crystal, system, theory, remark, ¹⁷O NMR quadrupolar coupling parameter C_Q [MHz]
amorphous-phase InGaZnO4, "O atom (bonded to 2 In and 1 Zn; 3.97 Å from the defect) at interstitial H (charge -1; as a hydroxyl; nearest metals Ga at 2.6 Å, Zn at 2.6 Å, Zn at 2.8 Å, In at 2.9 Å and In at 3.1 Å)", LAK on r2SCAN geometries, "such values missed their lab check; a learned potential made the glass; metals trap two of the electrons, and in HSE06 such forms are almost never as stable as charge +1", 4.98